With HSE06 + SOC, we obtain for ZnO/Cd0.125Zn0.875O on Cd0.25Zn0.75O(0001) (remark: this method failed a lab check: barrier for holes) a hole barrier from the first layer into the second of -0.0761 eV.
Calculations on the β-In₀.₂₅Ga₁.₇₅O₃/β-AlGaO₃ interface, coherently strained to (010)-oriented β-Al₀.₂₅Ga₁.₇₅O₃ with a dielectric-dependent hybrid + SOC (remark: this method failed a lab check: barrier for holes) yield a hole barrier from the first layer into the second of -0.0290 eV.
With a dielectric-dependent hybrid + SOC, we obtain for Sr0.5Pb0.5GeO3/CaSnO3 on NdGaO3(001) a hole barrier from the first layer into the second of 1.40 eV, a calculated first layer's gap of 1.21 eV and a calculated second layer's gap of 5.32 eV.
Calculations on the In₀.₁₂₅Al₀.₇₅Ga₀.₁₂₅N/AlN interface, coherently strained to (0001)-oriented Al₀.₂₅Ga₀.₇₅N with HSE06 + SOC (remark: this method failed a lab check: barrier for holes) yield a hole barrier from the first layer into the second of 0.197 eV.
Calculations on the Ba₀.₅Pb₀.₅TiO₃/KTa₀.₅Sb₀.₅O₃ interface, coherently strained to (001)-oriented Ba₀.₅Pb₀.₅TiO₃ with a dielectric-dependent hybrid + SOC yield a hole barrier from the first layer into the second of 1.40 eV, a calculated first layer's gap of 2.55 eV and a calculated second layer's gap of 5.14 eV.
Calculations on GaN/Al0.25Ga0.75N on GaN(0001) with HSE06 + SOC (remark: this method failed a lab check: barrier for holes) yield a hole barrier from the first layer into the second of 0.182 eV.
Calculations on the GaN/AlN interface, coherently strained to (0001)-oriented Al₀.₃₇₅Ga₀.₆₂₅N with HSE06 + SOC (remark: this method failed a lab check: barrier for holes) yield a hole barrier from the first layer into the second of 0.637 eV. Experimentally, the interface of GaN with AlN has a valence band offset of 0.8 eV (GaN's edge is the higher, ECR MBE film, in situ XPS).
Calculations on the InAs₀.₃₇₅P₀.₆₂₅/Ge₀.₈₇₅Sn₀.₁₂₅ interface, coherently strained to (110)-oriented In₀.₃₇₅Ga₀.₆₂₅As with HSE06 + SOC yield a hole barrier from the first layer into the second of -0.738 eV, a calculated first layer's gap of 0.987 eV and a calculated second layer's gap of 0.0759 eV.
Calculations on the Sr₀.₅Pb₀.₅Sn₀.₇₅Ti₀.₂₅O₃/K₀.₅Ag₀.₅NbO₃ interface, coherently strained to (001)-oriented SrSnO₃ with a dielectric-dependent hybrid + SOC yield a hole barrier from the first layer into the second of 0.298 eV, a calculated first layer's gap of 3.97 eV and a calculated second layer's gap of 2.70 eV.
Calculations on the Sr₀.₅Pb₀.₅GeO₃/NaSbO₃ interface, coherently strained to (001)-oriented CaTiO₃ with a dielectric-dependent hybrid + SOC yield a hole barrier from the first layer into the second of 1.93 eV, a calculated first layer's gap of 1.28 eV and a calculated second layer's gap of 3.93 eV.
With a dielectric-dependent hybrid + SOC, we obtain for the β-Al₀.₅Ga₁.₅O₃/β-Al₁.₅Ga₀.₅O₃ interface, coherently strained to (001)-oriented β-Al₁.₅Ga₀.₅O₃ (remark: this method failed a lab check: barrier for holes) a hole barrier from the first layer into the second of 0.252 eV.
With a dielectric-dependent hybrid + SOC, we obtain for the β-Al₀.₇₅In₀.₂₅GaO₃/β-Al₁.₅Ga₀.₅O₃ interface, coherently strained to (010)-oriented β-AlGaO₃ (remark: this method failed a lab check: barrier for holes) a hole barrier from the first layer into the second of 0.207 eV.
With HSE06 + SOC, we obtain for the In₀.₁₂₅Ga₀.₈₇₅As₀.₆₈₇₅P₀.₃₁₂₅/In₀.₅Al₀.₂₅Ga₀.₂₅P interface, coherently strained to (001)-oriented GaAs a hole barrier from the first layer into the second of 0.489 eV and a calculated first layer's gap of 1.44 eV.
With HSE06 + SOC, we obtain for the AlAs₀.₂₅Sb₀.₇₅/Zn₀.₆₂₅Cd₀.₃₇₅Te interface, coherently strained to (110)-oriented GaSb a hole barrier from the first layer into the second of 0.199 eV, a calculated first layer's gap of 1.46 eV and a calculated second layer's gap of 1.63 eV.
Calculations on BiScO3/La0.5Y0.5LuO3 on PrScO3(001) with a dielectric-dependent hybrid + SOC yield a hole barrier from the first layer into the second of 0.329 eV, a calculated first layer's gap of 3.48 eV and a calculated second layer's gap of 6.45 eV.
Calculations on the β-In₀.₂₅Ga₁.₇₅O₃/β-Al₁.₅In₀.₅O₃ interface, coherently strained to (010)-oriented β-Al₀.₅Ga₁.₅O₃ with a dielectric-dependent hybrid + SOC (remark: this method failed a lab check: barrier for holes) yield a hole barrier from the first layer into the second of 0.208 eV.
With HSE06 + SOC, we obtain for AlN/In0.125Al0.875N on GaN(0001) (remark: this method failed a lab check: barrier for holes) a hole barrier from the first layer into the second of 0.00743 eV.
Calculations on the In₀.₁₂₅Ga₀.₈₇₅N/GaN interface, coherently strained to (0001)-oriented In₀.₃₇₅Al₀.₆₂₅N with HSE06 + SOC (remark: this method failed a lab check: barrier for holes) yield a hole barrier from the first layer into the second of -0.0138 eV.
Calculations on Ba0.5Ca0.5HfO3/KNbO3 on Ba0.5Ca0.5HfO3(001) with a dielectric-dependent hybrid + SOC yield a hole barrier from the first layer into the second of -0.673 eV, a calculated first layer's gap of 6.05 eV and a calculated second layer's gap of 2.73 eV.
With HSE06 + SOC, we obtain for the In₀.₄₃₇₅Ga₀.₅₆₂₅As₀.₆₈₇₅P₀.₃₁₂₅/In₀.₄₃₇₅Al₀.₅₆₂₅P interface, coherently strained to (001)-oriented GaAs₀.₉₃₇₅P₀.₀₆₂₅ a hole barrier from the first layer into the second of 0.803 eV and a calculated first layer's gap of 1.14 eV.
With HSE06 + SOC, we obtain for the Al₀.₁₈₇₅Ga₀.₈₁₂₅N/Al₀.₃₁₂₅Ga₀.₆₈₇₅N interface, coherently strained to (101̄0)-oriented Al₀.₁₈₇₅Ga₀.₈₁₂₅N (remark: this method failed a lab check: barrier for holes) a hole barrier from the first layer into the second of 0.0783 eV.
Calculations on the PbZr₀.₅Hf₀.₅O₃/Ca₀.₅Pb₀.₅ZrO₃ interface, coherently strained to (001)-oriented PrScO₃ with a dielectric-dependent hybrid + SOC yield a hole barrier from the first layer into the second of -0.295 eV, a calculated first layer's gap of 2.92 eV and a calculated second layer's gap of 4.32 eV.
With a dielectric-dependent hybrid + SOC, we obtain for CaSnO3/PbTiO3 on LaAl0.5Sc0.5O3(001) a hole barrier from the first layer into the second of -1.88 eV, a calculated first layer's gap of 5.12 eV and a calculated second layer's gap of 2.45 eV.
Calculations on the β-Al₀.₅Ga₁.₅O₃/β-Al₁.₅Ga₀.₅O₃ interface, coherently strained to (010)-oriented β-AlGaO₃ with a dielectric-dependent hybrid + SOC (remark: this method failed a lab check: barrier for holes) yield a hole barrier from the first layer into the second of 0.210 eV.
Calculations on the β-Al₀.₅In₀.₂₅Ga₁.₂₅O₃/β-Al₁.₅In₀.₂₅Ga₀.₂₅O₃ interface, coherently strained to (2̄01)-oriented β-Al₀.₇₅Ga₁.₂₅O₃ with a dielectric-dependent hybrid + SOC (remark: this method failed a lab check: barrier for holes) yield a hole barrier from the first layer into the second of 0.352 eV.
With HSE06 + SOC, we obtain for the Al₀.₄₃₇₅Ga₀.₅₆₂₅N/In₀.₁₂₅Ga₀.₈₇₅N interface, coherently strained to (0001)-oriented GaN (remark: this method failed a lab check: barrier for holes) a hole barrier from the first layer into the second of -0.411 eV.
Calculations on the β-Al₀.₂₅In₀.₂₅Ga₁.₅O₃/β-Al₁.₅Ga₀.₅O₃ interface, coherently strained to (010)-oriented β-Al₀.₅Ga₁.₅O₃ with a dielectric-dependent hybrid + SOC (remark: this method failed a lab check: barrier for holes) yield a hole barrier from the first layer into the second of 0.161 eV.
Calculations on K0.5Na0.5SbO3/AgTa0.5Nb0.5O3 on GdScO3(001) with a dielectric-dependent hybrid + SOC yield a hole barrier from the first layer into the second of -1.09 eV, a calculated first layer's gap of 2.19 eV and a calculated second layer's gap of 2.72 eV.
With HSE06 + SOC, we obtain for AlAs0.25Sb0.75/ZnTe on GaSb(110) a hole barrier from the first layer into the second of 0.327 eV, a calculated first layer's gap of 1.46 eV and a calculated second layer's gap of 1.95 eV.
Calculations on the YSc₀.₂₅Lu₀.₇₅O₃/LaAl₀.₅Sc₀.₅O₃ interface, coherently strained to (001)-oriented LaAl₀.₅Sc₀.₅O₃ with a dielectric-dependent hybrid + SOC yield a hole barrier from the first layer into the second of 0.585 eV, a calculated first layer's gap of 6.35 eV and a calculated second layer's gap of 6.40 eV.
With HSE06 + SOC, we obtain for ZnS0.1875Te0.8125/GaAs0.25Sb0.75 on InP(110) a hole barrier from the first layer into the second of -0.835 eV, a calculated first layer's gap of 1.88 eV and a calculated second layer's gap of 0.669 eV.